Computed values

We ran ωB97M-V/SMD//B3LYP-D4 with no outer waters on the [CoCl₄(H₂O)₂]⁻ anion in water (octahedral, singlet) (remark: a closed shell was kept, though an open one is lower; a structure keeps a stray imaginary mode) and found that its lowest Co–Cl bond order (Wiberg) is 0.44, its largest Co–Cl Wiberg bond order is 0.55 and its Co–OH2 Wiberg bond index is 0.25.